DFT results

P on S's site in ZnGa2S4 (Pnma) was studied in the study of a defect (r2SCAN, against HSE06's band edges), where its formation energy of the defect with the Fermi level at mid-gap, under growth conditions that favour it equals 1.25 eV.

Within DFT (LDA), Ni2GeAs (P-6m2) is found to have a bulk modulus K of 171 GPa.

When TiO2 (Pbcn) is measured, the density is 4350 kg/m³ (α-PbO2 type, orthorhombic, theoretical (X-ray) density). Within r2SCAN+U, alpha-PbO2-type TiO<sub>2</sub> is found to have a density of 4.31 g/cm³ and an energy relative to competing phases of 6 meV/atom.

tetragonal Cd<sub>2</sub>PCl (I-42d, no. 122) was studied in HSE06+D3, where its formation energy from the elements equals -0.47 eV atom⁻¹.

tetragonal B<sub>2</sub>AsP (P-4m2, no. 115) was studied in DFT-HSE06, where its calculated smallest valence-to-conduction band separation at the same k-point equals 1.71 eV.

Within r2SCAN+U, triclinic calcium nickel vanadium oxide Ca<sub>2</sub>NiV<sub>2</sub>O<sub>9</sub> (P-1, no. 2) is found to have a V/N of 12.7 A^3/atom.

Within DFT-r2SCAN, cubic iron tantalum germanide Fe<sub>2</sub>TaGe (Fm-3m, no. 225) is found to have a formation energy from the elements of -0.10 eV atom⁻¹.

Within DFT-r2SCAN, monoclinic LaScB<sub>2</sub>O<sub>6</sub> (P2<sub>1</sub>, no. 4) is found to have a V/N of 11.1 A^3/atom.

A neutral vacancy on the nitrogen sublattice in tetragonal titanium molybdenum nitride Ti<sub>4</sub>MoN<sub>4</sub> (I4/m, no. 87) (N-rich) was studied in DFT-r2SCAN, where its E<sub>form</sub> equals 3.48 eV.

cubic iron silicide Fe<sub>3</sub>Si (Pm-3m, no. 221) was studied in DFT-r2SCAN, where its bulk modulus K equals 169 GPa.

trigonal cadmium aluminum boride CdAl<sub>4</sub>B<sub>7</sub> (P-3m1, no. 164) was studied in DFT-r2SCAN, where its density equals 4.12 g/cm³, its energy relative to competing phases equals 45 meV/atom, its cohesive energy (E<sub>coh</sub>) equals 4.91 eV atom⁻¹ and its electronic density of states at the Fermi level N(E<sub>F</sub>) equals 0.15 per eV per atom.

monoclinic BiNa<sub>2</sub>SbSe<sub>4</sub> (P2/m, no. 10) was studied in an optimally tuned hybrid (PBE-based, with a spin-orbit correction), where its calculated difference between the minimum direct gap and the fundamental gap with the optimally tuned hybrid functional equals 0.16 eV.